Compound, Symmetry, System, Functional, Calculated direct band gap [eV]
(010)-oriented orthorhombic GaInSc3N5 surface, Imm2, 6.8 Å thin film, r2SCAN meta-GGA, 1.298